Calculated properties

Compound	System	Theory	min. Hirshfeld spin on one Cl atom	Maximum Hirshfeld spin population on a single Cl atom
gaseous NbF2Cl3⁻	doublet, anion of: trichlorodifluoroniobium	ωB97X-D3(BJ)	0.06	0.07
gaseous VEtCl3	name: trichloro(ethyl)vanadium	ωB97X-D3(BJ)	0.00	0.03
gaseous MoF2Cl3⁻	triplet, anion of: trichlorodifluoromolybdenum	ωB97X-D3(BJ)	0.06	0.10
gaseous Si(CH2Ph)Cl3⁻	doublet, anion of: (benzyl)trichlorosilane	ωB97X-D3(BJ)	0.05	0.18
gaseous GeFCl3⁺	doublet, cation of: trichlorofluorogermane	ωB97X-D3(BJ)	0.00	0.50
gaseous Ta(GeH3)Cl4⁻	doublet, anion of: tetrachloro(germyl)tantalum	ωB97X-D3(BJ)	0.01	0.08